Task: estimate the RPBE result for O-decorated Σ5 (210)[001] symmetric tilt GB in face-centred cubic Cu (solute coverage 1.17 atoms/nm²) (remark: the same calculation in r2SCAN missed its lab check).
Answer: strongest-binding-site segregation energy, relative to the most stable site in bulk Cu (negative if bound) -0.99 eV